formula & case & functional & remark & ⁵⁵Mn isotropic hyperfine coupling constant [MHz] & axial hyperfine constant b(⁵⁵Mn) (A∥ = A$_{iso}$ + 2b) [MHz] \\
\hline
hexagonal gallium mononitride & defect pair of a manganese atom occupying a gallium lattice site and the fluorine interstitial, charge +2, spin 1/2, about Cs symmetry, nucleus: Mn with 4 N at 1.56 to 1.90 Å, part of the defect and with the most spin & r²SCAN on HSE06 geometries & transition-metal guests' couplings missed their lab check; may be spin-contaminated; the orbital term is left out, and may be large & -32.3 & -92.1 \\